First-principles data

Formula  Symmetry  Functional  Calculated minimum vertical band gap [eV]  Shear modulus (VRH average) [GPa]  Polycrystalline Young's modulus (Hill) [GPa]  Second-order elastic constant C11 [GPa]  Second-order elastic constant C12 [GPa]  Second-order elastic constant C13 [GPa]
NaCaMgInBr6  #146  HSE03+SOC  3.848  9.24  24.46  37.32  19.61  16.81